## tetragonal Hg3STe2 [#119], (1 0 0) slab, 8.9 Å slab
N12-SX results
theoretical electronic band gap: 1.04 eV

## tetragonal LiMnSb [#129], Sb_Mn^0, supercell size: 24 atoms
DFT (r2SCAN) results
M_tot per cell: 4 μB
largest local magnetic moment (spin contribution): 4.339 μB